Simulation summary

SrAu4Al4 [I4/m] by DFT-r2SCAN -> electric field gradient V$_{zz}$ at Au 34.9 ×10²¹ V/m², EFG asymmetry (Au) 0.35
tetragonal UAuSb$_{2}$ [P4/nmm, tetragonal] by DFT-r2SCAN -> electric field gradient V$_{zz}$ at Au -4.65 ×10²¹ V/m², EFG asymmetry (Au) 0.26, abs(C$_{Q}$) for Au 61.5 MHz, maximum gold nuclear quadrupole resonance (NQR) frequency 31.1 MHz
tetragonal Ti$_{3}$RuIr$_{2}$ [P4/mmm, tetragonal] by DFT-r2SCAN -> electric field gradient V$_{zz}$ at Ir -1.18 ×10²¹ V/m², EFG asymmetry (Ir) 0.00
orthorhombic BaSrAuN [Cmcm, orthorhombic] by r²SCAN+rVV10 -> electric field gradient V$_{zz}$ at Au -7.61 ×10²¹ V/m², EFG asymmetry (Au) 0.64, abs(C$_{Q}$) for Au 101 MHz, maximum gold nuclear quadrupole resonance (NQR) frequency 53.6 MHz
MoPdPt [Pmmm] by DFT-r2SCAN -> electric field gradient V$_{zz}$ at Pt -4.74 ×10²¹ V/m², EFG asymmetry (Pt) 0.51
trigonal Pt$_{2}$AuZn$_{7}$ [P3m1, trigonal] by DFT-r2SCAN -> electric field gradient V$_{zz}$ at Au 14.1 ×10²¹ V/m², EFG asymmetry (Au) 0.00, abs(C$_{Q}$) for Au 187 MHz, maximum gold nuclear quadrupole resonance (NQR) frequency 93.5 MHz
Ba1 O8 Ru1 V2 [C2/m] by DFT-r2SCAN -> electric field gradient V$_{zz}$ at Ba -14.9 ×10²¹ V/m², abs(C$_{Q}$) for Ba 85.0 MHz, maximum barium nuclear quadrupole resonance (NQR) frequency 42.8 MHz, electric field gradient V$_{zz}$ at Ru 14.2 ×10²¹ V/m², EFG asymmetry (Ru) 0.23
Pt6Ga2B [Fm-3m] by DFT-r2SCAN -> electric field gradient V$_{zz}$ at Pt -10.8 ×10²¹ V/m², EFG asymmetry (Pt) 0.00
orthorhombic Rh$_{2}$IrPt [Pmmm, orthorhombic] by DFT-r2SCAN -> electric field gradient V$_{zz}$ at Pt -1.37 ×10²¹ V/m², EFG asymmetry (Pt) 0.70
Ir2CrGe [I4/mmm] by DFT-r2SCAN -> electric field gradient V$_{zz}$ at Ir 11.3 ×10²¹ V/m², EFG asymmetry (Ir) 0.00, abs(C$_{Q}$) for Ir 223 MHz, maximum iridium nuclear quadrupole resonance (NQR) frequency 111 MHz
tetragonal LaPt$_{2}$AuSi [P4/nmm, tetragonal] by DFT-r2SCAN -> electric field gradient V$_{zz}$ at Au 5.45 ×10²¹ V/m², EFG asymmetry (Au) 0.00
Th7Ir3 [P63mc] by DFT-r2SCAN -> electric field gradient V$_{zz}$ at Ir 24.1 ×10²¹ V/m², EFG asymmetry (Ir) 0.55, abs(C$_{Q}$) for Ir 475 MHz, maximum iridium nuclear quadrupole resonance (NQR) frequency 249 MHz
Y7AuS5 [Cmcm] by DFT-r2SCAN -> electric field gradient V$_{zz}$ at Au -19.9 ×10²¹ V/m², EFG asymmetry (Au) 0.82, abs(C$_{Q}$) for Au 263 MHz, maximum gold nuclear quadrupole resonance (NQR) frequency 145 MHz
monoclinic Hg$_{2}$ZnBr$_{6}$ [C2/c, monoclinic] by r²SCAN+rVV10 -> electric field gradient V$_{zz}$ at Hg -30.0 ×10²¹ V/m², EFG asymmetry (Hg) 0.39, abs(C$_{Q}$) for Hg 281 MHz, maximum mercury nuclear quadrupole resonance (NQR) frequency 144 MHz
hexagonal TiRhPt [P6$_{3}$/mmc, hexagonal] by DFT-r2SCAN -> electric field gradient V$_{zz}$ at Pt -10.6 ×10²¹ V/m², EFG asymmetry (Pt) 0.00
cubic Eu$_{2}$Ir$_{2}$O$_{7}$ [Fd-3m, cubic] by DFT-r2SCAN -> electric field gradient V$_{zz}$ at Ir -16.3 ×10²¹ V/m², EFG asymmetry (Ir) 0.00, abs(C$_{Q}$) for Ir 321 MHz, maximum iridium nuclear quadrupole resonance (NQR) frequency 161 MHz
cubic Sr$_{3}$Pt$_{4}$Al$_{4}$ [I-43m, cubic] by DFT-r2SCAN -> electric field gradient V$_{zz}$ at Pt -33.1 ×10²¹ V/m², EFG asymmetry (Pt) 0.00
hexagonal Ta$_{2}$V$_{2}$AuC$_{3}$ [P6$_{3}$/mmc, hexagonal] by DFT-r2SCAN -> electric field gradient V$_{zz}$ at Au -23.1 ×10²¹ V/m², EFG asymmetry (Au) 0.06, abs(C$_{Q}$) for Au 306 MHz, maximum gold nuclear quadrupole resonance (NQR) frequency 153 MHz
tetragonal FePdAu [I4mm, tetragonal] by DFT-r2SCAN -> electric field gradient V$_{zz}$ at Au 3.46 ×10²¹ V/m², EFG asymmetry (Au) 0.00, abs(C$_{Q}$) for Au 45.8 MHz, maximum gold nuclear quadrupole resonance (NQR) frequency 22.9 MHz
Hf2PtAu3 [P4mm] by DFT-r2SCAN -> electric field gradient V$_{zz}$ at Pt -14.8 ×10²¹ V/m², EFG asymmetry (Pt) 0.00
tetragonal NiIr$_{2}$Pt [P4mm, tetragonal] by DFT-r2SCAN -> electric field gradient V$_{zz}$ at Pt 4.39 ×10²¹ V/m², EFG asymmetry (Pt) 0.00
orthorhombic CsHg$_{2}$F$_{8}$ [Immm, orthorhombic] by DFT-r2SCAN -> electric field gradient V$_{zz}$ at Hg 17.3 ×10²¹ V/m², EFG asymmetry (Hg) 0.34
tetragonal Ni$_{2}$PtSi [P4/mmm, tetragonal] by DFT-r2SCAN -> electric field gradient V$_{zz}$ at Si 0.35 ×10²¹ V/m²
Fe4Ni5Pt4 [I4/m] by DFT-r2SCAN -> electric field gradient V$_{zz}$ at Pt -3.29 ×10²¹ V/m², EFG asymmetry (Pt) 0.53